Simulation summary

Ti6TaMoCu4 [I4/mmm, no. 139] by DFT-PBEsol (remark: doubtful: the cell and its end members may not have kept one structure) -> formation energy referenced to the P4/mmm phases of Ti3MoCu2 and Ti3TaCu2 22.75 meV/atom